trigonal NaCaLaBr6 (P3), -0.75% isotropic strain within the (11-20) plane by PET-OMat-S (machine-learned potential) -> cell volume per atom 29 A^3/atom
rhombohedral Nb2CuC (R-3m) by HSE06 hybrid DFT -> cell volume per atom 14 A^3/atom
rhombohedral Cd2Zn3S3Se2 (R3m) by PET-OMat-S (machine-learned potential) -> cell volume per atom 24 A^3/atom
orthorhombic In2Al2N3As (Cmm2), P = 1.5 GPa by DFT (PBEsol) -> cell volume per atom 15 A^3/atom
Al2Se5 (C2/m) by DFT-LDA -> cell volume per atom 24 A^3/atom
BaRh2GeAs (I4mm), +1.5% biaxial strain in the (001) plane by HSE06 hybrid DFT -> cell volume per atom 22 A^3/atom
monoclinic BiRhI6 (C2) by r²SCAN+D3(BJ) -> cell volume per atom 39 A^3/atom
CsLiTe (P-6m2) by PBEsol+D3(BJ) -> cell volume per atom 34 A^3/atom